Comparing methods with experiment: density

LiAlO2 (R-3m): calculated: LDA 2.875 g/cm³ | measured: 3.401 g/cm³ (α); 3.4 g/cm³ (α, theoretical density)
trigonal GeSb4Te7 (P-3m1): calculated: HSE06+D3 6.84 g/cm³ | measured: 6.503 g/cm³ (trigonal, calculated from lattice parameters)
hexagonal La2O2S (P-3m1): calculated: HSE06 5.77 g/cm³; r2SCAN+rVV10 5.77 g/cm³; PBE 5.69 g/cm³; r2SCAN 5.72 g/cm³; PBEsol 5.916 g/cm³ | measured: 5.87 g/cm³ (293 K); 5.81 g/cm³ (hexagonal); 5.77 g/cm³
RbHg2 (Imma): calculated: r2SCAN 7.75 g/cm³; PBEsol 8.162 g/cm³ | measured: 8.06 g/cm³ (KHg2 type)
SmGaSb2 (C2221): calculated: r2SCAN 7.33 g/cm³; r2SCAN+rVV10 7.46 g/cm³ | measured: 7.467 g/cm³ (orthorhombic, single crystal, calculated from lattice parameters, X-ray)
aurihydrargyrumite (Au6Hg5): calculated: r2SCAN 16.19 g/cm³ | measured: 16.875 g/cm³ (hexagonal, in equilibrium with Hg, X-ray density)
CaMg3(CO3)4 (R32): calculated: PBE 2.78 g/cm³; r2SCAN 2.89 g/cm³; r2SCAN+rVV10 2.92 g/cm³ | measured: 2.88 g/cm³ (huntite, 299 K, X-ray); 2.873 g/cm³ (huntite, 299 K, X-ray cell volume); 2.875 g/cm³ (huntite, X-ray density from cell); 2.87 g/cm³ (huntite, calculated from X-ray cell)
alpha-Y2Si2O7: calculated: PBEsol 4.32 g/cm³; r2SCAN+rVV10 4.3 g/cm³; r2SCAN 4.37 g/cm³; PBE0 4.37 g/cm³ | measured: 4.18 g/cm³ (α, theoretical (X-ray) density)